First-principles data

At the PBE0-D3(BJ)/SMD//B3LYP-D4 level, HCl attack on Ge(GeH$_{3}$)$_{3}$–OH (molecular model of germanium) in water with cleavage of the Ge–O bond (3 more waters included explicitly, 1 mol dm⁻³ etchant with its components already associated, proceeds directly with no adduct) (remark: this method missed its lab check; a deeper minimum may come first, from which it would be higher) shows a Gibbs free energy barrier at 25 °C (largest rise from the reactants or any preceding minimum) of 28.6 kJ mol⁻¹ and a per-bond log10 TST rate (rate in s⁻¹) for 1 M preassociated etchant at T = 25 °C of 7.8.
At the ωB97M-V/C-PCM//B3LYP-D4 level, the aqueous cleavage of the Si-Ge bond of Si(OH)3-Ge(GeH3)3 (a cluster model of SiGe) by HF2⁻ (3 further explicit waters, etchant at 1 mol/L, associative path) (remark: this method missed its lab check; ωB97M-V's barriers for Ge and SiGe are far above those from measured etch rates) shows a Gibbs free energy barrier at 25 °C (largest rise from the reactants or any preceding minimum) of 50.3 kJ mol⁻¹ and a log₁₀(k$_{TST}$/s⁻¹) per bond (25 °C, [etchant] = 1 M) of 4.0.
At the ωB97M-V/SMD//B3LYP-D4 level, Si–N bond cleavage in the silicon nitride cluster model Si(NHSiH$_{3}$)$_{2}$(OH)-NHSiH$_{3}$ by F⁻ with NH$_{4}$⁺ in aqueous solution (associative mechanism, not the lowest pathway located, 3 additional explicit waters, preformed etchant complex at 1 mol/L) (remark: this method missed its lab check; ωB97M-V's Si-N barriers are far below those from measured etch rates) shows a Gibbs free energy barrier at 25 °C (largest rise from the reactants or any preceding minimum) of 46.8 kJ mol⁻¹.
At the ωB97M-V/SMD//B3LYP-D4 level, the aqueous oxidation of the Ge-Ge bond of Ge(OH)2-Ge on an edge of a ten-atom cage cut from germanium and capped with H, as on a (100) face (a cluster model of germanium) by peracetic acid (multistep oxidation in 1 M etchant with 3 extra explicit solvent waters) (remark: this method missed its lab check; B3LYP-D4 and ωB97M-V disagree, so the saddle may be misplaced; probably too high, as this functional overestimates saddles with a long O-O bond; ωB97M-V's barriers for Ge and SiGe are far above those from measured etch rates) shows a Gibbs free energy barrier at 25 °C (largest rise from the reactants or any preceding minimum) of 98.2 kJ mol⁻¹, a log₁₀(k$_{TST}$/s⁻¹) per bond (25 °C, [etchant] = 1 M) of -4.4 and a log10 of the bimolecular Eyring rate constant per bond (L mol⁻¹ s⁻¹, 25 °C, dilute limit) of -4.4.